Compound  System  Functional  Remark  Principal value of A(⁶⁹Ga) closest to zero [MHz]  Intermediate-magnitude principal value of the ⁶⁹Ga hyperfine tensor [MHz]  ⁶⁹Ga A-tensor eigenvalue of largest magnitude [MHz]
GaN  Ga-site Zn next to Ga-site Li, charge -1, spin 1, about Cs symmetry, nucleus: Ga with 4 N at 1.92 to 1.95 Å, 1.95 Å from the atom with the most spin  HSE06  the isotropic part lacks core polarization  -45.7  -48.8  -50.0